1. tetragonal PaCl$_{4}$ (I4$_{1}$/amd, #141): r2SCAN meta-GGA max. atomic spin moment m$_{s}$ 0.916 μB
2. orthorhombic Sr$_{3}$Pt$_{4}$Zn$_{4}$ (Immm, #71), V$_\text{Zn}^{0}$ (3-fold site), 33-atom cell: HSE06 hybrid DFT electronic density of states near the Fermi level (within about 0.4 eV) 0.282 states/eV per atom
3. hexagonal HfB$_{2}$, Al$_\text{Hf}$, 12.5% Al: r²SCAN+SOC electronic density of states near the Fermi level (within about 0.4 eV) 0.085 states/eV per atom
4. monoclinic Ta$_{2}$W$_{3}$S$_{8}$Se$_{2}$ (Cm, #8): DFT-LDA electronic density of states near the Fermi level (within about 0.4 eV) 0.255 states/eV per atom
5. tetragonal Rb$_{2}$CrF$_{5}$ (P4/mmm, #123), V$_\text{F}^{0}$ (5-fold site), 32-atom cell: r2SCAN meta-GGA mean outward displacement of first-shell atoms from the defect site -0.009 Å, largest atomic shift in the host crystal 0.180 Å
6. tetragonal Ca$_{2}$Au$_{2}$Zn (P4/mbm, #127): sX-LDA calculated band gap 0.0 eV
7. tetragonal AuAg$_{2}$In(100) (I$\bar{4}$m2, #119), 8.3 Å film: WC (remark: doubtful) work function Φ 4.2 eV
8. tetragonal Sr$_{2}$Zn$_{3}$InAl$_{4}$ (P$\bar{4}$m2, #115), V$_\text{Al}^{0}$ (site 2 of 3), 30-atom cell: WC electronic density of states near the Fermi level (within about 0.4 eV) 0.376 states/eV per atom
9. SnGe3 (R-3m), neutral Ge-on-Sn antisite, 32-atom cell, Ge-rich: PET-MAD-S 1.6 (machine-learned potential) formation energy E$_{f}$ 0.1 eV
10. tetragonal Ag$_{12}$InSn$_{3}$ (P4/mmm, #123): SCAN electronic density of states near the Fermi level (within about 0.4 eV) 0.313 states/eV per atom
11. trigonal SrCaAu$_{2}$Sn$_{2}$ (P$\bar{3}$m1, #164): HSE06 hybrid DFT calculated band gap 0.0 eV
12. orthorhombic VRuFePt (Pmmm, #47), Vac$_\text{V}^{0}$, 32-atom cell, from the pure elements: PET-OMat-S (machine-learned potential) formation energy E$_{f}$ 2.8 eV
13. monoclinic ZnAl$_{5}$ (P2/m, #10): M06-SX calculated band gap 0.0 eV
14. orthorhombic Sc$_{3}$Se$_{2}$S(100) (Immm, #71), 3.7 Å film: HSE06 hybrid DFT calculated band gap 0.0 eV
15. NaTaOCl$_{4}$, two-dimensional (2D) nanosheet: HSE06 hybrid DFT calculated width of the largest electronic gap close to E$_{F}$ 4.163 eV, calculated electronic gap between occupied and empty levels 4.163 eV
16. rhombohedral Cs$_{4}$BeP$_{2}$(11$\bar{2}$0) (R$\bar{3}$m, #166), 14.9 Å film: PBEsol+D3(BJ) IP 2.2 eV